* GeSe with an amorphous structure, reaction Ge-Se + NH3 → Ge-NH2 + H-Se of one molecule with one Ge-Se bond, one scissile bond of 2.5 Å selected for a low-lying transition state, with 2 Se around the target Ge and 2 Ge around the leaving Se, whose other bond is at 93° to it: PBE0-D3(BJ) on r2SCAN+rVV10 geometries (remark: a learned potential made the glass; the attacked bond doesn't fully break) calculated HOMO–LUMO gap of the transition-state cell at Γ 1.83 eV, calculated Γ-point electronic gap of the cell in the reaction's final state 1.83 eV
* borophosphosilicate glass with three B and two P to 14 Si (modelled as Si28B6P4O75), reaction P-O + HCl → P-Cl + H-O of one molecule with one P-O bond, at one 1.56 Å bond picked as typical, with the attacked P bonded to 4 O, and the leaving O to 1 P and 1 Si at an angle of 147° to the bond: PBE0-D3(BJ) on r2SCAN+rVV10 geometries (remark: the glass is a bond-switching model) calculated E_LUMO − E_HOMO at Γ for the starting cell without the molecule 7.63 eV, calculated supercell band gap at Γ with the unreacted molecule nearby 7.57 eV, calculated HOMO–LUMO gap of the transition-state cell at Γ 5.99 eV, calculated Γ-point electronic gap of the cell in the reaction's final state 7.67 eV
* organosilica glass (SiCOH) with Si:CH3 = 3:1 (model composition Si30C10O55H30), reaction Si-O + H2S → Si-SH + H-O of one molecule with one Si-O bond, for one representative 1.62 Å Si–O bond, attacked Si coordinated by 4 O, leaving O by 2 Si, Si–O–Si angle 136°: PBE0-D3(BJ) on r2SCAN+rVV10 geometries (remark: the glass is a bond-switching model) calculated E_LUMO − E_HOMO at Γ for the starting cell without the molecule 8.00 eV, calculated supercell band gap at Γ with the unreacted molecule nearby 6.63 eV, calculated Γ-point electronic gap of the cell in the reaction's final state 6.44 eV
* hydrogenated a-SiC containing 42 atom % H (Si40C44H60 supercell), reaction Si-H + HBr → Si-Br + H2 of one molecule with one Si-H bond, for one reaction site picked to give a low-energy product, where H bonded to 1 Si is displaced from Si bonded to 1 H and 3 C, breaking a 1.49 Å bond: PBE0-D3(BJ) on r2SCAN+rVV10 geometries (remark: the glass is a bond-switching model) calculated E_LUMO − E_HOMO at Γ for the starting cell without the molecule 4.57 eV, calculated supercell band gap at Γ with the unreacted molecule nearby 4.54 eV, calculated HOMO–LUMO gap of the transition-state cell at Γ 4.37 eV, calculated Γ-point electronic gap of the cell in the reaction's final state 4.55 eV
* amorphous HfAl2O5, reaction Al-O + HCl → Al-Cl + H-O of one molecule with one Al-O bond, at one 1.68 Å bond picked as typical, with the attacked Al bonded to 4 O, and the leaving O to 2 Al at an angle of 139° to the bond: PBE0-D3(BJ) on r2SCAN+rVV10 geometries (remark: a learned potential made the glass; the molecule falls apart with no barrier; the attacked bond doesn't fully break) calculated Γ-point electronic gap of the cell in the reaction's final state 6.22 eV
* HfSiO4 with an amorphous structure, reaction Hf-O + HBr → Hf-Br + H-O of one molecule with one Hf-O bond, local geometry of one 1.99 Å bond selected for an energetically low transition state: target Hf linked to 5 O, outgoing O to 1 Si and 1 Hf at 109° relative to the reacting bond: PBE0-D3(BJ) on r2SCAN+rVV10 geometries (remark: a learned potential made the glass; the attacked bond doesn't fully break) calculated HOMO–LUMO gap of the transition-state cell at Γ 5.95 eV, calculated Γ-point electronic gap of the cell in the reaction's final state 5.54 eV
* amorphous silicon oxycarbide with 9% C and no H (modelled as Si42C10O64), reaction Si-C + CH3OH → Si-OCH3 + H-C of one molecule with one Si-C bond, at one 1.95 Å bond picked as typical, with the attacked Si bonded to 2 O and 2 C, and the leaving C to 4 Si at angles of 96°, 103° and 127° to the bond: PBE0-D3(BJ) on r2SCAN+rVV10 geometries (remark: the glass is a bond-switching model) calculated E_LUMO − E_HOMO at Γ for the starting cell without the molecule 7.16 eV, calculated supercell band gap at Γ with the unreacted molecule nearby 6.96 eV, calculated HOMO–LUMO gap of the transition-state cell at Γ 6.91 eV, calculated Γ-point electronic gap of the cell in the reaction's final state 7.19 eV
* ZnSnO3 with an amorphous structure, reaction Zn-O + H2 → Zn-H + H-O of one molecule with one Zn-O bond, at one representative 1.99 Å Zn–O bond, attacked Zn coordinated by 4 O, leaving O by 4 Zn at 90°, 109° and 113° to that bond: PBE0-D3(BJ) on r2SCAN+rVV10 geometries (remark: a learned potential made the glass; reducing the cations instead may be far more favourable; a higher saddle may lie on the way) calculated HOMO–LUMO gap of the transition-state cell at Γ 2.69 eV
* amorphous SnO2, reaction Sn-O + H2O → Sn-OH + H-O of one molecule with one Sn-O bond, at one 2.05 Å bond picked as typical, with the attacked Sn bonded to 6 O, and the leaving O to 3 Sn at angles of 102° and 130° to the bond: PBE0-D3(BJ) on r2SCAN+rVV10 geometries (remark: a learned potential made the glass) calculated E_LUMO − E_HOMO at Γ for the starting cell without the molecule 3.08 eV, calculated supercell band gap at Γ with the unreacted molecule nearby 2.89 eV
* La2Hf2O7 with an amorphous structure, reaction La-O + HF → La-F + H-O of one molecule with one La-O bond, one La–O bond (2.43 Å, chosen for a low saddle-point energy), La under attack 5-fold coordinated by O, leaving O shared by 1 Hf and 2 La at 118° and 129° to the bond: PBE0-D3(BJ) on r2SCAN+rVV10 geometries (remark: a learned potential made the glass) calculated E_LUMO − E_HOMO at Γ for the starting cell without the molecule 6.05 eV
* In2O3 with an amorphous structure, reaction In-O + CH3OH → In-OCH3 + H-O of one molecule with one In-O bond, a single typical 2.05 Å bond between the attacked In (bound to 6 O) and the leaving O (bound to 3 In, angles to the bond 102° and 130°): PBE0-D3(BJ) on r2SCAN+rVV10 geometries (remark: a learned potential made the glass; the molecule falls apart with no barrier; the attacked bond doesn't fully break) calculated Γ-point electronic gap of the cell in the reaction's final state 2.60 eV
* InGaZnO4 with an amorphous structure, reaction Zn-O + HCl → Zn-Cl + H-O of one molecule with one Zn-O bond, local environment of one typical 2.01 Å bond: 4 O around the attacked Zn, 2 Zn and 2 In around the departing O, with angles of 107°, 118° and 127° to the bond at the latter: r2SCAN+rVV10 (remark: a learned potential made the glass) calculated E_LUMO − E_HOMO at Γ for the starting cell without the molecule 1.49 eV
* borosilicate glass with four B to 15 Si (modelled as Si30B8O72), reaction Si-O + HCl → Si-Cl + H-O of one molecule with one Si-O bond, at one 1.62 Å bond picked as typical, with the attacked Si bonded to 4 O, and the leaving O to 2 Si at an angle of 130° to the bond: r2SCAN+rVV10 (remark: the glass is a bond-switching model) calculated E_LUMO − E_HOMO at Γ for the starting cell without the molecule 6.21 eV, calculated supercell band gap at Γ with the unreacted molecule nearby 5.92 eV, calculated Γ-point electronic gap of the cell in the reaction's final state 6.01 eV
* La2Si2O7 with an amorphous structure, reaction La-O + HBr → La-Br + H-O of one molecule with one La-O bond, one La–O bond (2.4 Å, chosen for a low saddle-point energy), La under attack 9-fold coordinated by O, leaving O shared by 1 Si and 2 La at 103° and 134° to the bond: r2SCAN+rVV10 (remark: a learned potential made the glass) calculated E_LUMO − E_HOMO at Γ for the starting cell without the molecule 4.59 eV
* CaMgSi2O6 with an amorphous structure, reaction Mg-O + HF → Mg-F + H-O of one molecule with one Mg-O bond, typical Mg–O bond of 1.92 Å, with 4 O around the attacked Mg and 1 Si, 1 Mg and 1 Ca on the leaving O, at angles of 128° and 133° to the bond: PBE0-D3(BJ) on r2SCAN+rVV10 geometries (remark: a learned potential made the glass; the molecule falls apart with no barrier; the attacked bond doesn't fully break) calculated Γ-point electronic gap of the cell in the reaction's final state 6.51 eV
* WO3 with an amorphous structure, reaction W-O + HCl → W-Cl + H-O of one molecule with one W-O bond, at one 1.7 Å bond picked for a low transition state, with the attacked W bonded to 4 O, and the leaving O to 1 W: PBE0-D3(BJ) on r2SCAN+rVV10 geometries (remark: a learned potential made the glass; its cells are open ones, with large voids) calculated E_LUMO − E_HOMO at Γ for the starting cell without the molecule 4.42 eV